Formula; Space group; System; Functional; Remark; Result
tetragonal SnSi5; I-4m2, tetragonal; uniaxially strained by -3.6% along [100], zero transverse strain; DFT-PBEsol; -; "mean NN distance 2.370 Å; distance from tin to the closest atom in its first coordination shell 2.517 Å; distance from Sn to its farthest first-shell neighbor 2.524 Å"
tetragonal ordered BaZr0.5Ti0.5O3; P4/mmm, tetragonal; uniaxially strained by +3% along [110], zero transverse strain; DFT-r2SCAN; -; "mean NN distance 2.201 Å; distance from zirconium to the closest atom in its first coordination shell 2.091 Å; distance from Zr to its farthest first-shell neighbor 2.142 Å"
BiSb3S6; -; ultrathin sheet; DFT (LDA); -; "mean NN distance 2.652 Å; thickness d from the bottommost to the topmost atom 6.494 Å; unit-cell parameter a 3.867 Å; lattice constant b 6.733 Å; S-site bond distance averaged over the first neighbor shell 2.766 Å"
triclinic ordered AlP0.25As0.25Sb0.5; P1, triclinic; in the unit cell of Ga4PAsSb2; DFT-PBE; -; "mean NN distance 2.493 Å; average distance from the Al site to its 4 nearest neighbors 2.568 Å"
monoclinic FeCl2; C2/m, monoclinic; (001) in-plane biaxial strain of +3%, no out-of-plane cell relaxation; rev-vdW-DF2; not the ground state; "mean NN distance 2.472 Å; distance from chlorine to the closest atom in its first coordination shell 2.472 Å; distance from Cl to its farthest first-shell neighbor 2.496 Å"
trigonal ordered In0.25Ga0.25Al0.5Sb; P3m1, trigonal; (0001) in-plane biaxial strain of -3%, no out-of-plane cell relaxation; DFT-PBEsol; -; "mean NN distance 2.632 Å; distance from antimony to the closest atom in its first coordination shell 2.610 Å; distance from Sb to its farthest first-shell neighbor 2.772 Å"
monoclinic ScInSi2O7; C2, monoclinic; shear strain of +3% between the [010] and [001] directions; DFT-PBE; -; "mean NN distance 1.727 Å; distance from scandium to the closest atom in its first coordination shell 2.086 Å; distance from Sc to its farthest first-shell neighbor 2.201 Å"
orthorhombic Cs2S3; Cmc21, orthorhombic; in the unit cell of Cs2Se3; DFT-PBEsol; -; "mean NN distance 2.619 Å; S-site bond distance averaged over the first neighbor shell 2.085 Å"
rhombohedral ordered PbS0.75Se0.25; R-3m, rhombohedral; shear strain of +3% between the [1-100] and [0001] directions; DFT-PBE; -; "mean NN distance 2.998 Å; distance from sulfur to the closest atom in its first coordination shell 2.987 Å; distance from S to its farthest first-shell neighbor 3.055 Å"
hexagonal BiVSe4; P-6m2, hexagonal; shear strain of +1.5% between the [11-20] and [0001] directions; PBE+D3(BJ); -; "mean NN distance 2.712 Å; distance from bismuth to the closest atom in its first coordination shell 2.883 Å; distance from Bi to its farthest first-shell neighbor 2.883 Å"
rhombohedral ordered Ge0.2Si0.8; R3m, rhombohedral; uniaxially strained by +3% along [11-20], zero transverse strain; DFT-PBEsol; -; "mean NN distance 2.370 Å; distance from silicon to the closest atom in its first coordination shell 2.358 Å; distance from Si to its farthest first-shell neighbor 2.416 Å"
FeSe; -; ultrathin sheet, under an in-plane biaxial strain of +2%; DFT-PBEsol; doubtful; "mean NN distance 2.282 Å; thickness d from the bottommost to the topmost atom 2.683 Å; distance from iron to the closest atom in its first coordination shell 2.282 Å; distance from Fe to its farthest first-shell neighbor 2.610 Å"
tetragonal Ti5SiN8; I-4, tetragonal; uniaxial strain ε = +2% along [100]; DFT-PBE; doubtful: the differences between the cells may be largely numerical noise or rounding; mean NN distance 1.860 Å
orthorhombic SnSe; Cmcm, orthorhombic; in the unit cell of PbSe; rev-vdW-DF2; -; "mean NN distance 2.733 Å; average distance from the Sn site to its 5 nearest neighbors 3.024 Å"
cubic AlN; F-43m, cubic; uniaxially strained by +2.4% along [111], zero transverse strain; DFT-PBEsol; -; "mean NN distance 1.906 Å; distance from nitrogen to the closest atom in its first coordination shell 1.906 Å; distance from N to its farthest first-shell neighbor 1.926 Å"
Sr2CuO2Br2; I4/mmm; +2.25% uniaxial strain along [001], other dimensions held; r2SCAN+D3(BJ); -; "mean NN distance 2.480 Å; distance from bromine to the closest atom in its first coordination shell 3.099 Å; distance from Br to its farthest first-shell neighbor 3.147 Å"
orthorhombic InGa2P3; Cmc21, orthorhombic; uniaxially strained by +2% along [100], zero transverse strain; DFT-PBE; -; "mean NN distance 2.423 Å; distance from gallium to the closest atom in its first coordination shell 2.386 Å; distance from Ga to its farthest first-shell neighbor 2.435 Å"
Ge3BiGaTe6; R3m; +2.4% biaxial strain in the (0001) plane, other dimensions held; rev-vdW-DF2; -; "mean NN distance 2.925 Å; distance from germanium to the closest atom in its first coordination shell 2.856 Å; distance from Ge to its farthest first-shell neighbor 3.246 Å"
tetragonal Y2CoAg; P4/mmm, tetragonal; in the unit cell of Ca2CoAg; DFT-PBEsol; -; "mean NN distance 2.977 Å; average distance from the Y site to its 13 nearest neighbors 3.174 Å"
ordered Sn0.5Si0.5S0.5Se1.5; -; ultrathin sheet; DFT-r2SCAN; -; "mean NN distance 2.481 Å; thickness d from the bottommost to the topmost atom 3.081 Å; unit-cell parameter a 3.606 Å; lattice constant b 6.318 Å; average distance from the Si site to its 6 nearest neighbors 2.470 Å"
hexagonal TiReS2Se2; P-6m2, hexagonal; (0001) in-plane biaxial strain of -2.25%, no out-of-plane cell relaxation; PBE+D3(BJ); -; "mean NN distance 2.462 Å; distance from rhenium to the closest atom in its first coordination shell 2.520 Å; distance from Re to its farthest first-shell neighbor 2.520 Å"
In2GaP3; I-4m2; on the lattice of In2GaAs3; DFT-PBE; -; "mean NN distance 2.597 Å; average distance from the P site to its 4 nearest neighbors 2.619 Å"
HfTiO4; P-421m; -2.4% biaxial strain in the (110) plane, other dimensions held; DFT-PBE; -; "mean NN distance 1.957 Å; distance from titanium to the closest atom in its first coordination shell 1.925 Å; distance from Ti to its farthest first-shell neighbor 2.017 Å"
rhombohedral ordered Mg0.5Zn0.5Lu2Pd; R-3m, rhombohedral; (0001) in-plane biaxial strain of +2.4%, no out-of-plane cell relaxation; DFT-PBE; -; "mean NN distance 3.011 Å; distance from magnesium to the closest atom in its first coordination shell 3.135 Å; distance from Mg to its farthest first-shell neighbor 3.483 Å"
trigonal Al2Cu; P-3m1, trigonal; (0001) in-plane biaxial strain of +2%, no out-of-plane cell relaxation; DFT-PBEsol; -; "mean NN distance 2.562 Å; distance from aluminum to the closest atom in its first coordination shell 2.562 Å; distance from Al to its farthest first-shell neighbor 2.889 Å"
stannite Cu2MnSnS4; I-42m, tetragonal; (001) in-plane biaxial strain of +1.5%, no out-of-plane cell relaxation; DFT-PBEsol; -; "mean NN distance 2.328 Å; distance from tin to the closest atom in its first coordination shell 2.474 Å; distance from Sn to its farthest first-shell neighbor 2.474 Å"
AlB5N6; P-62m; +3% uniaxial strain along [1-100], other dimensions held; r2SCAN+D3(BJ); -; "mean NN distance 1.493 Å; distance from boron to the closest atom in its first coordination shell 1.423 Å; distance from B to its farthest first-shell neighbor 1.538 Å"
YAl3O6; C2/m; +1.5% biaxial strain in the (001) plane, other dimensions held; DFT-PBE; -; "mean NN distance 1.862 Å; distance from yttrium to the closest atom in its first coordination shell 2.250 Å; distance from Y to its farthest first-shell neighbor 2.397 Å"
tetragonal Sr2TiSnO6; P4/m, tetragonal; in the unit cell of Sr2HfSnO6; DFT-PBEsol; -; "mean NN distance 2.148 Å; average distance from the Ti site to its 6 nearest neighbors 2.007 Å"
monoclinic Sn2Bi2Te5; Cm, monoclinic; in the unit cell of Ge2Bi2Te5; DFT-PBEsol; -; "mean NN distance 3.009 Å; average distance from the Sn site to its 6 nearest neighbors 3.072 Å"
trigonal ordered Si0.5Ge0.25Sn0.25; P3m1, trigonal; (0001) in-plane biaxial strain of -4.5%, no out-of-plane cell relaxation; DFT-r2SCAN; -; "mean NN distance 2.389 Å; distance from tin to the closest atom in its first coordination shell 2.522 Å; distance from Sn to its farthest first-shell neighbor 2.693 Å"
tetragonal Li2PbNP; P4/mmm, tetragonal; in the unit cell of Li2PbNAs; DFT-PBE; -; "mean NN distance 2.312 Å; average distance from the P site to its 12 nearest neighbors 3.084 Å"